* trigonal Gd2 In1 Pd6 (P-3m1): GGA-PBEsol enthalpy of formation -0.7 eV/atom
* trigonal Ir1 Mo1 O6 Ru1 (P3m1): r²SCAN magnetization M 0.2 μ_B/atom
* (11-20)-oriented trigonal Cd1 Na2 S1 Te1 surface (P3m1), 11.4 Å thick film: HSE surface energy σ 0.3 J m-2
* tetragonal Nb1 Ta8 (I4/mmm): BEEF-vdW mean density of states in a window of roughly ±0.4 eV centred on E_F 1.385 states/eV per atom
* orthorhombic As1 In3 N1 Sb1 (Imm2), aluminum incorporated on the indium sublattice (site 1 of 3), 1 in every 15 substituted: HSEsol mean density of states in a window of roughly ±0.4 eV centred on E_F 0.116 states/eV per atom
* HgZnSe2 (P3m1), Cd substituting for Zn (site 4 of 4), 1 in 12: HSE calculated largest spacing between adjacent energy levels near the Fermi level 0.478 eV, calculated occupied-unoccupied gap 0.478 eV
* (1 0 0)-oriented orthorhombic Ga2 Sn1 Sr1 Zn1 surface (Imm2), 8.9 Å thick film: r²SCAN average nearest-neighbor distance ⟨d_NN⟩ 2.780 Å, height difference between the highest and lowest nuclei in the film 7.231 Å, minimum atomic pair distance r_min 2.535 Å
* (1 1 0)-oriented tetragonal Ca4 Ga2 N1 surface (I41/amd), 8.4 Å thick film: r²SCAN mean density of states in a window of roughly ±0.2 eV centred on E_F 0.358 states/eV per atom